Measurements on TmNi2B2C (phase not stated) find a Debye temperature of 320 K (1.5 to 400 K, calorimetric, specific heat). DFT-PBE gives TmNi2B2C (I4/mmm) a longitudinal speed of sound of 5.92 km/s, a transverse speed of sound of 3.02 km/s and a Debye temperature of 451 K.

In experiments on TaB2 (P6/mmm), the Debye temperature is 452 K (calorimetric, low temperature, acoustic modes only convention, low-temperature heat capacity). DFT-r2SCAN gives AlB2-type TaB2 (P6/mmm) a longitudinal speed of sound of 6.93 km/s, a transverse speed of sound of 4.09 km/s and a Debye temperature of 643 K.

In the lab, V2C (phase not stated) shows a Debye temperature of 490 K (calorimetric, low-temperature specific heat). DFT-r2SCAN predicts that orthorhombic V₂C has a longitudinal speed of sound of 8.54 km/s, a transverse speed of sound of 4.62 km/s and a Debye temperature of 694 K.

In the lab, VN (Fm-3m) shows a Debye temperature of 420 K (calorimetric). DFT-PBEsol predicts that rocksalt VN (Fm3̄m) has a longitudinal speed of sound of 9.48 km/s, a transverse speed of sound of 5.17 km/s and a Debye temperature of 835 K.